| crystal | space group | case | theory | result |
|---|---|---|---|---|
| CoNi3(11-20) surface | P-6m2 | 7.4 Å thick film | r2SCAN | work function 4.27 eV |
| Ge2O5Sr | C2/c | Rb_{Sr}, 1/4 substitution | r2SCAN | a-axis length 6.769 Å; b 9.029 Å; c-axis lattice parameter 7.049 Å; doped-site bond distance d_avg, averaged over the 7 nearest neighbours 2.686 Å; ΔV/V (per-atom volumes) 2.487 % |